Simulation summary

We ran HSE on Pt_{i} in Ge4SeS3 (space group P-1, #2) (alloy with an ordered atomic arrangement) and found that its distance from the Pt atom to its nearest neighbour, Ge (charge +2) is 2.34 Å and its distance from the Pt atom to its nearest neighbour, S (charge 0) is 2.28 Å.